{"compound": "thermal ALD of Co on Co(0001) from Co(acac)2, then AlH3(N(CH3)3)", "system": "doses: 10 Pa for 2 s then 100 Pa for 10 s, with 5 s purges, acac: acetylacetonate", "method": "a mean-field microkinetic model on optB88-vdW//rev-vdW-DF2 (worse than guessing on published processes)", "remark": "this model missed its lab check; the model has no sink for the precursor's carbon, so any that stays limits growth; saturation is unsure, as dense layers rebuild the surface; the cycles deposit an excess of the co-reactant's metal, with solid Al2O3 favoured; the co-reactant alone keeps depositing its own metal", "net Co GPC at 100 °C [atoms/nm²]": 0.00}